Ru(C<sub>6</sub>H<sub>6</sub>)* on Al-terminated RuAl(100); rev-vdW-DF2; d<sub>min</sub>(Ru–Al), adsorbate Ru to surface Al 2.56 angstrom; shortest bond from adsorbate Ru to surface Ru 3.06 angstrom; longest intra-adsorbate Ru-C bond length 2.29 angstrom; longest C-C bond length in the adsorbate 1.43 angstrom